Simulation summary

DFT-r2SCAN run on Zr2Pd3Cu in P4mm finished: field gradient Vzz (Cu) = -1.82 ×10²¹ V/m², field gradient's asymmetry (Cu) = 0.00, quadrupole coupling size (Cu) = 9.68 MHz, highest NQR line (Cu) = 4.84 MHz
DFT-r2SCAN run on Mg3Pd2AgIn3 in P-62m finished: field gradient Vzz (Mg) = -0.59 ×10²¹ V/m², field gradient's asymmetry (Mg) = 0.89, quadrupole coupling size (Mg) = 2.83 MHz, highest NQR line (Mg) = 0.762 MHz, field gradient Vzz (Pd) = 1.48 ×10²¹ V/m², field gradient's asymmetry (Pd) = 0.00
DFT-r2SCAN run on Chevrel-phase BaMo6Se8 finished: field gradient Vzz (Ba) = -7.26 ×10²¹ V/m², field gradient's asymmetry (Ba) = 0.00, quadrupole coupling size (Ba) = 41.4 MHz, highest NQR line (Ba) = 20.7 MHz, field gradient Vzz (Mo) = -3.17 ×10²¹ V/m², field gradient's asymmetry (Mo) = 0.54
DFT-r2SCAN run on K4HgF6 in R-3c finished: field gradient Vzz (F) = 6.19 ×10²¹ V/m², field gradient's asymmetry (F) = 0.13